Relaxed structures from a DFT study of an As vacancy near the interface of pseudomorphic In0.5Al0.5As on In0.5Ga0.5As(001)

They can include metastable forms and reference structures, such as a clean host or a free molecule. Learned potentials proposed many of the starting structures, and made any amorphous part.

A periodic cell (Al48As191Ga48In96, charge -2, net moment 1 μB), relaxed in HSE06:
383
Lattice="11.8138 11.8138 0 -11.8138 11.8138 0 0 0 35.1779" pbc="T T T"
As -4.309 4.425 0.692
As 1.599 4.423 0.697
As -1.592 7.375 0.692
As 4.316 7.375 0.695
As -10.212 10.328 0.698
As -4.307 10.33 0.692
As 1.599 10.331 0.692
As 7.506 10.331 0.695
As -7.496 13.278 0.698
As -1.589 13.28 0.691
As 4.316 13.283 0.69
As 10.223 13.282 0.694
As -4.305 16.236 0.697
As 1.601 16.237 0.69
As -1.588 19.188 0.695
As 4.318 19.185 0.689
In 0.002 5.898 2.166
Ga -2.949 8.851 2.17
Ga 2.957 8.851 2.17
In -5.899 11.799 2.169
In 0.005 11.805 2.165
In 5.91 11.805 2.164
Ga -8.856 14.755 2.173
Ga -2.945 14.754 2.171
Ga 2.958 14.757 2.168
Ga 8.863 14.758 2.17
In -5.902 17.711 2.166
In 0.007 17.708 2.165
In 5.911 17.711 2.165
Ga -2.948 20.663 2.171
Ga 2.963 20.657 2.17
In 0.004 23.618 2.165
As -1.585 4.418 3.634
As 4.326 4.415 3.634
As -4.312 7.371 3.635
As 1.597 7.37 3.634
As -7.48 10.31 3.636
As -1.58 10.323 3.633
As 4.325 10.324 3.633
As 10.232 10.323 3.634
As -10.217 13.273 3.637
As -4.304 13.272 3.635
As 1.599 13.276 3.634
As 7.502 13.276 3.634
As -1.575 16.225 3.634
As 4.326 16.229 3.634
As -4.307 19.181 3.635
As 1.602 19.177 3.636
In 0.003 2.938 5.109
Ga -2.95 5.893 5.109
Ga 2.961 5.89 5.107
In -5.893 8.838 5.127
In 0.01 8.847 5.11
In 5.915 8.844 5.107
Ga -8.848 11.785 5.1
Ga -2.938 11.796 5.113
Ga 2.962 11.797 5.109
Ga 8.865 11.797 5.108
In -5.895 14.749 5.105
In 0.014 14.749 5.116
In 5.911 14.749 5.11
Ga -2.94 17.699 5.104
Ga 2.964 17.698 5.114
In 0.01 20.655 5.104
As -4.312 4.413 6.573
As 1.597 4.412 6.57
As -1.581 7.366 6.571
As 4.329 7.361 6.57
As -10.211 10.313 6.57
As -4.294 10.319 6.585
As 1.604 10.318 6.575
As 7.508 10.316 6.572
As -7.479 13.253 6.559
As -1.566 13.262 6.581
As 4.329 13.265 6.576
As 10.228 13.271 6.574
As -4.298 16.219 6.569
As 1.611 16.216 6.585
As -1.572 19.17 6.567
As 4.33 19.165 6.587
In 0.007 5.892 8.048
Ga -8.848 14.726 8.021
Ga -2.933 14.742 8.048
Ga 8.86 14.748 8.05
In -5.889 17.696 8.042
Ga -2.939 20.643 8.041
In 0.006 23.6 8.042
Ga -2.923 8.844 8.064
Ga 2.969 8.838 8.05
In -5.886 11.798 8.056
In 0.025 11.789 8.069
In 5.913 11.783 8.055
Ga 2.97 14.73 8.068
In 0.017 17.697 8.05
In 5.91 17.678 8.071
Ga 2.963 20.649 8.052
As -1.587 4.412 9.506
As 4.337 4.37 9.471
As -4.313 7.37 9.507
As 1.604 7.36 9.507
As -7.489 10.322 9.509
As -1.538 10.297 9.545
As 4.333 10.303 9.519
As 10.235 10.307 9.503
As 1.626 13.246 9.543
As -10.223 13.272 9.498
As -4.288 13.268 9.523
As 7.5 13.266 9.514
As -1.564 16.21 9.511
As 4.34 16.183 9.55
As -4.294 19.166 9.501
As 1.604 19.17 9.521
Ga 2.974 5.842 10.934
In -0.004 2.927 10.982
Ga -2.951 5.894 10.976
In -5.898 8.848 10.986
In 5.921 8.811 10.989
Ga -8.858 11.803 10.979
Ga -2.909 11.791 10.992
Ga 2.978 11.752 11.04
Ga 8.858 11.779 10.981
In 0.026 14.735 10.992
In -5.883 14.755 10.99
Ga -2.929 17.689 10.983
Ga 2.967 17.682 10.994
In 0.001 20.645 10.991
In 0.087 8.851 11.052
In 5.909 14.678 11.053
As -4.317 4.417 12.443
As 1.586 4.413 12.426
As 4.355 7.256 12.377
As -1.587 7.374 12.435
As -10.228 10.332 12.44
As -4.307 10.33 12.443
As 7.518 10.29 12.439
As -7.496 13.286 12.439
As 10.212 13.272 12.44
As 4.322 19.184 12.445
As -1.529 13.241 12.472
As -4.288 16.221 12.453
As 1.622 16.197 12.465
As -1.584 19.169 12.451
As 1.733 10.243 12.56
As 4.362 13.162 12.556
Ga 2.965 2.969 13.914
In -0.014 5.884 13.904
Ga -2.937 8.859 13.913
In -5.899 11.816 13.907
In 0.106 11.777 13.943
In 11.796 11.796 13.922
Ga 8.842 14.746 13.918
Ga -2.909 14.75 13.904
In 0.011 17.687 13.906
In 5.909 17.706 13.92
Ga 2.949 20.667 13.908
Ga 3.236 8.735 14.034
Ga 2.969 14.698 13.953
In -5.811 17.765 13.951
Ga -3.008 20.588 13.952
In 5.928 11.613 14.079
As 1.565 7.365 15.339
As -1.606 4.417 15.371
As 4.313 4.472 15.352
As -4.314 7.386 15.371
As -7.499 10.34 15.366
As -1.573 10.34 15.37
As 10.184 10.337 15.359
As -10.23 13.296 15.359
As -4.317 13.304 15.367
As 7.491 13.282 15.39
As -1.592 16.247 15.383
As 4.319 16.233 15.384
As 1.579 19.201 15.37
As 7.298 7.597 15.497
As 1.7 13.2 15.463
In 4.849 9.647 16.128
Ga -3.043 17.824 16.73
In -0.01 2.95 16.839
Ga -2.948 5.912 16.841
Ga 2.933 5.96 16.835
In -5.907 8.866 16.835
In 0.032 8.87 16.838
Ga -8.869 11.825 16.828
Ga -2.949 11.825 16.82
In 0.038 14.741 16.814
In -5.921 14.805 16.814
Ga 2.947 17.724 16.829
In -0.032 20.691 16.819
Ga 8.788 11.768 16.883
In 5.902 14.755 16.865
Ga 3.197 11.713 16.953
As 4.301 7.632 18.063
As 7.256 10.231 18.052
As -4.309 4.441 18.308
As 1.588 4.441 18.289
As -1.591 7.403 18.299
As -10.233 10.345 18.291
As -4.313 10.349 18.296
As 1.548 10.386 18.337
As -7.506 13.312 18.287
As -1.618 13.33 18.291
As 10.197 13.291 18.294
As -4.335 16.311 18.257
As 1.574 16.269 18.305
As -1.65 19.231 18.268
As 4.306 19.209 18.301
As 4.319 13.38 18.417
In 5.861 6.096 19.574
Al 8.729 8.947 19.617
Al 2.951 2.986 19.745
Al 2.924 8.876 19.713
In -5.914 11.835 19.746
In 5.966 11.791 19.698
Al -2.99 14.825 19.723
In -0.047 17.766 19.722
In -0.013 0.02 19.752
Al -2.951 2.959 19.764
In -5.911 5.918 19.76
In -0.001 5.917 19.755
Al -8.874 8.876 19.752
Al -2.957 8.874 19.758
In -0.046 11.849 19.771
Al 2.938 14.836 19.805
As 4.319 4.541 21.123
As -1.604 4.448 21.227
As -4.314 7.4 21.227
As 1.593 7.404 21.215
As -7.515 10.357 21.216
As -1.634 10.362 21.241
As 4.288 10.372 21.184
As 10.149 10.354 21.158
As -10.214 13.313 21.213
As -4.321 13.329 21.206
As 1.573 13.323 21.231
As 7.501 13.299 21.221
As -1.626 16.278 21.207
As 1.571 19.219 21.212
As -4.338 19.253 21.164
As 4.296 16.302 21.264
In 5.877 8.896 22.641
In -5.933 14.847 22.613
Al -2.994 17.767 22.637
In -0.052 20.71 22.632
In -0.003 2.968 22.677
Al -2.959 5.921 22.687
Al 2.951 5.931 22.658
In -5.917 8.882 22.677
In -0.008 8.882 22.668
Al -8.87 11.837 22.676
Al -2.983 11.847 22.684
Al 2.946 11.83 22.661
Al 8.854 11.831 22.669
In -0.028 14.802 22.673
In 5.897 14.775 22.67
Al 2.929 17.768 22.7
As -4.317 4.439 24.148
As 1.603 4.449 24.137
As -1.606 7.405 24.149
As 4.299 7.409 24.136
As -10.241 10.351 24.125
As 1.591 10.357 24.143
As 7.491 10.351 24.134
As -7.508 13.342 24.112
As -1.619 13.318 24.149
As 4.292 13.308 24.145
As 10.21 13.304 24.147
As -4.324 16.277 24.125
As -1.628 19.225 24.125
As -4.325 10.36 24.155
As 1.579 16.269 24.151
As 4.296 19.233 24.161
In -0.006 0.015 25.604
Al -2.959 2.966 25.608
Al 2.949 2.973 25.601
In -5.917 5.921 25.602
In -0.001 5.923 25.598
In 5.894 5.932 25.595
Al -8.884 8.891 25.606
Al -2.963 8.879 25.608
Al 2.944 8.876 25.602
Al 8.842 8.88 25.599
In -0.012 11.833 25.596
In 5.898 11.829 25.596
In -5.927 11.854 25.591
Al -2.976 14.797 25.598
Al 2.939 14.785 25.604
In -0.027 17.751 25.594
As -1.601 4.445 27.073
As 4.303 4.448 27.073
As -4.315 7.396 27.075
As 1.596 7.395 27.076
As -7.52 10.368 27.067
As -1.607 10.355 27.075
As 4.3 10.352 27.073
As 10.205 10.35 27.073
As -10.216 13.304 27.073
As -4.318 13.311 27.073
As 1.589 13.303 27.074
As 7.5 13.299 27.075
As -1.615 16.266 27.071
As 4.297 16.258 27.075
As -4.316 19.211 27.075
As 1.584 19.214 27.072
In -0.004 2.965 28.535
Al -2.958 5.917 28.536
Al 2.948 5.917 28.54
In -5.92 8.88 28.524
In -0.007 8.872 28.533
In 5.898 8.873 28.535
Al -8.868 11.83 28.543
Al -2.964 11.829 28.535
Al 2.946 11.824 28.536
Al 8.854 11.823 28.539
In -5.916 14.783 28.538
In -0.013 14.783 28.529
In 5.899 14.778 28.533
Al -2.965 17.735 28.541
Al 2.941 17.735 28.534
In -0.012 20.688 28.538
As -4.31 4.435 30.004
As 1.598 4.435 30.009
As -1.602 7.392 30.005
As 4.304 7.391 30.009
As -10.219 10.345 30.008
As -4.314 10.345 30.002
As 1.596 10.342 30.006
As 7.503 10.342 30.009
As -7.51 13.301 30.011
As -1.605 13.301 30.004
As 4.303 13.298 30.005
As 10.213 13.298 30.006
As -4.312 16.252 30.011
As 1.593 16.251 30.003
As -1.605 19.206 30.009
As 4.302 19.21 29.999
In -0.004 0.006 31.473
Al -2.956 2.957 31.471
Al 2.95 2.958 31.478
In -5.912 5.915 31.463
In -0.004 5.912 31.47
In 5.902 5.912 31.475
Al -8.864 8.866 31.471
Al -2.958 8.865 31.468
Al 2.95 8.864 31.473
Al 8.856 8.865 31.476
In -5.91 11.819 31.471
In -0.005 11.82 31.466
In 5.903 11.819 31.47
Al -2.958 14.772 31.474
Al 2.948 14.772 31.468
In -0.005 17.726 31.47
As -1.599 4.431 32.939
As 4.308 4.431 32.945
As -4.307 7.382 32.935
As 1.6 7.382 32.941
As -7.506 10.338 32.939
As -1.6 10.338 32.936
As 4.308 10.338 32.939
As 10.215 10.338 32.942
As -10.213 13.289 32.944
As -4.307 13.289 32.941
As 1.6 13.289 32.936
As 7.507 13.289 32.939
As -1.599 16.245 32.94
As 4.308 16.246 32.933
As -4.307 19.196 32.944
As 1.6 19.196 32.938
In 0 2.952 34.407
Al -2.954 5.905 34.406
Al 2.953 5.904 34.411
In -5.906 8.857 34.404
In -0.001 8.859 34.404
In 5.906 8.859 34.407
Al -8.859 11.809 34.411
Al -2.952 11.81 34.406
Al 2.953 11.811 34.406
Al 8.86 11.811 34.409
In -5.906 14.763 34.41
In 0.001 14.764 34.404
In 5.906 14.767 34.402
Al -2.952 17.717 34.41
Al 2.955 17.716 34.404
In 0.002 20.671 34.408

A periodic cell (Al48As191Ga48In96, charge -3), relaxed in HSE06:
383
Lattice="11.8138 11.8138 0 -11.8138 11.8138 0 0 0 35.1779" pbc="T T T"
As -4.308 4.426 0.692
As 1.599 4.426 0.697
As -1.591 7.376 0.691
As 4.316 7.376 0.696
As -10.213 10.33 0.696
As -4.304 10.331 0.689
As 1.6 10.333 0.693
As 7.506 10.332 0.696
As -7.495 13.28 0.697
As -1.588 13.281 0.691
As 4.317 13.283 0.691
As 10.222 13.283 0.695
As -4.306 16.238 0.697
As 1.602 16.238 0.69
As -1.589 19.188 0.696
As 4.318 19.185 0.688
In 0.003 5.901 2.168
Ga -2.948 8.852 2.17
Ga 2.958 8.853 2.173
In -5.896 11.802 2.167
In 0.006 11.807 2.168
In 5.909 11.806 2.167
Ga -8.855 14.757 2.173
Ga -2.944 14.755 2.171
Ga 2.958 14.757 2.17
Ga 8.862 14.759 2.171
In -5.902 17.713 2.169
In 0.007 17.709 2.166
In 5.91 17.711 2.167
Ga -2.949 20.664 2.173
Ga 2.961 20.657 2.168
In 0.004 23.618 2.167
As -1.585 4.42 3.632
As 4.325 4.418 3.635
As -4.311 7.373 3.632
As 1.596 7.373 3.636
As -7.479 10.312 3.628
As -1.58 10.325 3.633
As 4.325 10.325 3.636
As 10.232 10.324 3.635
As -10.217 13.276 3.635
As -4.303 13.276 3.634
As 1.6 13.278 3.635
As 7.502 13.278 3.635
As -1.575 16.225 3.634
As 4.326 16.229 3.634
As -4.308 19.183 3.637
As 1.601 19.178 3.634
In 0.004 2.94 5.11
Ga -2.95 5.895 5.108
Ga 2.962 5.894 5.112
In -5.896 8.84 5.123
In 5.915 8.846 5.115
In 0.01 8.851 5.116
Ga -8.844 11.786 5.094
Ga -2.938 11.799 5.114
Ga 2.962 11.799 5.115
Ga 8.865 11.798 5.112
In 5.91 14.748 5.116
In -5.894 14.753 5.108
In 0.014 14.751 5.119
Ga -2.94 17.7 5.107
Ga 2.962 17.698 5.115
In 0.009 20.654 5.107
As -4.311 4.416 6.57
As 1.595 4.416 6.57
As -1.583 7.368 6.569
As 4.328 7.365 6.575
As -10.202 10.312 6.559
As -4.302 10.324 6.578
As 1.604 10.322 6.579
As 7.508 10.319 6.576
As -7.481 13.257 6.555
As -1.566 13.263 6.583
As 4.33 13.265 6.581
As 10.23 13.274 6.572
As -4.3 16.224 6.57
As 1.611 16.217 6.586
As -1.574 19.17 6.568
As 4.331 19.165 6.582
Ga -8.846 14.732 8.023
Ga -2.934 14.744 8.05
Ga -2.94 20.643 8.047
In 0.02 23.602 8.029
In 0.007 5.896 8.053
Ga -2.934 8.847 8.056
Ga 2.97 8.844 8.063
In -5.889 11.802 8.057
In 0.027 11.794 8.078
In 5.914 11.783 8.069
Ga 2.97 14.732 8.075
Ga 8.859 14.749 8.053
In -5.887 17.704 8.052
In 0.016 17.697 8.055
In 5.907 17.676 8.071
Ga 2.965 20.648 8.051
As -1.587 4.414 9.505
As 4.334 4.378 9.472
As -4.319 7.373 9.5
As 1.6 7.364 9.51
As -7.49 10.323 9.508
As -1.556 10.303 9.532
As 4.334 10.304 9.531
As 10.258 10.306 9.482
As -10.219 13.275 9.493
As -4.298 13.277 9.521
As 7.507 13.27 9.515
As -1.566 16.21 9.512
As -4.3 19.176 9.514
As 1.61 19.169 9.519
As 1.633 13.245 9.551
As 4.348 16.178 9.551
Ga 2.984 5.858 10.947
In 0.003 2.93 10.983
Ga -2.962 5.893 10.975
In -5.903 8.846 10.988
In 5.923 8.828 11.026
In 0.063 8.857 11.039
Ga -8.857 11.806 10.981
Ga -2.921 11.796 10.99
Ga 8.884 11.773 10.963
In 0.026 14.736 10.995
In -5.887 14.767 10.996
Ga -2.929 17.693 10.987
Ga 2.97 17.674 10.994
In 0.006 20.645 10.989
Ga 2.995 11.764 11.067
In 5.899 14.659 11.07
As -4.315 4.41 12.44
As 1.585 4.421 12.424
As 4.332 7.281 12.403
As -1.599 7.372 12.427
As -10.226 10.334 12.441
As -4.314 10.332 12.443
As 7.561 10.311 12.418
As -7.5 13.293 12.44
As 10.22 13.276 12.433
As -1.57 19.163 12.447
As 4.322 19.178 12.447
As 1.694 10.248 12.54
As -1.545 13.248 12.466
As -4.301 16.239 12.459
As 1.634 16.184 12.467
As 4.414 13.123 12.591
Ga 2.965 2.983 13.921
In -0.046 5.863 13.901
Ga -2.945 8.856 13.914
In -5.904 11.822 13.909
In 0.084 11.779 13.937
In 11.795 11.8 13.925
Ga 2.991 14.667 13.941
Ga 8.853 14.749 13.928
Ga -2.919 14.76 13.901
In 0.02 17.677 13.903
In 5.908 17.691 13.921
Ga -3.003 20.587 13.943
Ga 2.948 20.664 13.908
In -5.812 17.798 13.972
Ga 3.114 8.717 14.053
In 6 11.531 14.16
As 1.504 7.319 15.35
As -1.612 4.413 15.38
As 4.309 4.488 15.359
As -4.32 7.379 15.372
As -7.501 10.34 15.367
As -1.587 10.339 15.372
As 10.19 10.338 15.359
As -10.228 13.301 15.361
As -4.324 13.311 15.369
As 7.529 13.291 15.377
As -1.592 16.245 15.38
As 4.32 16.216 15.384
As 1.582 19.196 15.371
As 7.313 7.619 15.518
As 1.671 13.208 15.456
In 4.665 9.819 15.917
Ga -3.039 17.831 16.71
In -0.004 2.958 16.847
Ga -2.96 5.902 16.849
In -5.911 8.862 16.835
In 0.012 8.862 16.842
Ga -8.87 11.829 16.831
Ga -2.957 11.828 16.821
In 0.027 14.743 16.811
In -5.922 14.822 16.818
Ga 2.948 17.711 16.825
In -0.034 20.689 16.818
Ga 2.943 5.99 16.855
Ga 8.793 11.769 16.897
In 5.904 14.716 16.851
Ga 3.089 11.69 16.973
As 4.333 7.693 18.007
As 7.287 10.199 18.051
As -4.323 4.422 18.308
As 1.596 4.447 18.294
As -1.61 7.397 18.308
As -10.231 10.344 18.292
As -4.32 10.347 18.299
As -7.506 13.319 18.288
As -1.631 13.335 18.296
As 10.21 13.296 18.303
As -4.337 16.328 18.259
As 1.575 16.258 18.306
As -1.646 19.231 18.274
As 4.303 19.202 18.301
As 1.487 10.373 18.383
As 4.304 13.347 18.401
In 5.836 6.133 19.543
Al 8.749 8.97 19.628
Al 2.933 8.863 19.689
In -5.918 11.839 19.746
In 5.976 11.761 19.669
Al -3.002 14.835 19.72
In -0.043 17.765 19.715
In -0.006 0.023 19.756
Al -2.952 2.954 19.767
Al 2.954 2.994 19.751
In -0.002 5.916 19.754
Al -8.874 8.874 19.751
Al -2.969 8.869 19.765
In -0.085 11.848 19.797
Al 2.946 14.817 19.795
In 5.899 17.72 19.758
As 4.327 4.551 21.12
As -1.607 4.448 21.23
As -4.323 7.391 21.233
As 1.596 7.401 21.211
As -7.516 10.356 21.219
As 4.286 10.367 21.174
As 10.171 10.358 21.179
As -10.205 13.313 21.221
As -4.324 13.33 21.209
As 1.568 13.317 21.23
As 7.495 13.286 21.213
As -1.625 16.279 21.206
As 1.576 19.214 21.215
As -4.333 19.252 21.154
As -1.66 10.355 21.264
As 4.292 16.291 21.264
In 5.881 8.893 22.624
In -5.934 14.854 22.608
Al -2.997 17.77 22.63
In -0.04 20.708 22.641
In -0.002 2.968 22.674
Al -2.961 5.918 22.689
Al 2.951 5.929 22.654
In -5.921 8.879 22.679
In -0.005 8.877 22.662
Al -8.866 11.837 22.68
Al -2.998 11.847 22.697
Al 2.947 11.824 22.652
Al 8.856 11.833 22.669
In -0.028 14.801 22.668
In 5.9 14.766 22.66
Al 2.931 17.762 22.699
As -4.319 4.433 24.149
As 1.604 4.448 24.139
As 4.3 7.411 24.131
As 7.491 10.348 24.131
As -10.232 10.35 24.135
As 1.591 10.354 24.141
As -7.505 13.345 24.116
As 4.29 13.305 24.141
As -4.322 16.278 24.126
As -1.627 19.223 24.126
As -1.607 7.405 24.15
As -4.335 10.357 24.166
As -1.621 13.32 24.151
As 10.211 13.307 24.15
As 1.577 16.266 24.154
As 4.293 19.229 24.166
In -0.006 0.015 25.602
Al -2.959 2.965 25.609
Al 2.949 2.973 25.602
In -5.916 5.917 25.6
In -0.002 5.921 25.595
In 5.893 5.933 25.589
Al -8.881 8.888 25.612
Al -2.964 8.877 25.61
Al 2.946 8.874 25.597
Al 8.842 8.88 25.596
In -0.012 11.831 25.591
In 5.898 11.826 25.588
In -5.932 11.856 25.596
Al -2.976 14.798 25.598
Al 2.94 14.781 25.601
In -0.028 17.75 25.592
As -1.601 4.444 27.075
As 4.304 4.449 27.074
As -4.315 7.392 27.078
As 1.597 7.394 27.075
As 10.205 10.35 27.073
As -7.52 10.367 27.076
As -1.606 10.355 27.076
As 4.301 10.351 27.072
As -10.215 13.303 27.075
As -4.318 13.311 27.076
As 1.59 13.3 27.074
As 7.499 13.296 27.075
As -1.615 16.265 27.074
As 4.297 16.256 27.075
As -4.315 19.21 27.074
As 1.583 19.211 27.075
In -0.003 2.964 28.534
Al -2.957 5.916 28.538
Al 2.949 5.917 28.539
In -5.917 8.878 28.526
In -0.005 8.871 28.531
In 5.899 8.872 28.532
Al -8.87 11.83 28.546
Al -2.962 11.829 28.535
Al 2.947 11.822 28.534
Al 8.854 11.822 28.538
In -5.916 14.784 28.538
In -0.011 14.781 28.527
In 5.9 14.776 28.53
Al -2.965 17.735 28.54
Al 2.942 17.733 28.534
In -0.012 20.688 28.537
As -4.309 4.434 30.005
As 1.599 4.435 30.01
As -1.6 7.391 30.006
As 4.306 7.392 30.009
As -10.22 10.344 30.011
As -4.312 10.344 30.004
As 1.598 10.341 30.006
As 7.503 10.341 30.008
As -7.509 13.302 30.013
As -1.604 13.301 30.005
As 4.304 13.297 30.004
As 10.213 13.297 30.006
As 1.593 16.249 30.004
As -4.311 16.252 30.012
As -1.606 19.206 30.011
As 4.302 19.209 30.001
In -0.005 0.006 31.474
Al -2.956 2.957 31.471
Al 2.951 2.959 31.479
In -5.911 5.913 31.463
In -0.002 5.912 31.47
In 5.902 5.913 31.474
Al -8.864 8.865 31.472
Al -2.956 8.865 31.468
Al 2.951 8.864 31.473
Al 8.856 8.865 31.476
In -5.909 11.819 31.471
In -0.003 11.82 31.465
In 5.903 11.819 31.469
Al -2.957 14.773 31.473
Al 2.95 14.771 31.467
In -0.004 17.725 31.469
As -1.598 4.431 32.939
As 4.309 4.432 32.945
As -4.306 7.382 32.935
As 1.601 7.382 32.941
As -7.505 10.338 32.94
As -1.598 10.338 32.935
As 4.309 10.338 32.94
As 10.214 10.338 32.943
As -10.213 13.289 32.945
As -4.306 13.29 32.941
As 1.601 13.289 32.937
As 7.507 13.289 32.939
As -1.599 16.245 32.941
As 4.309 16.245 32.933
As -4.307 19.197 32.944
As 1.6 19.196 32.939
In 0 2.952 34.41
Al -2.953 5.905 34.406
Al 2.954 5.905 34.412
In -5.905 8.857 34.404
In 0 8.86 34.406
In 5.907 8.86 34.409
Al -8.858 11.809 34.411
Al -2.95 11.811 34.405
Al 2.954 11.812 34.407
Al 8.86 11.811 34.41
In -5.905 14.764 34.41
In 0.002 14.765 34.404
In 5.907 14.767 34.404
Al -2.952 17.718 34.411
Al 2.955 17.716 34.403
In 0.001 20.671 34.408
